DFT results

Crystal & Space group & Theory & G$_{VRH}$ [GPa] & Hill Young's modulus E$_H$ [GPa] & C$_{11}$ [GPa] & C$_{12}$ [GPa] & C$_{13}$ [GPa] \\
\hline
Sc3GaH12 & R-3m & DFT (r2SCAN) & 15.09 & 38.34 & 55.45 & 18.15 & 8.35 \\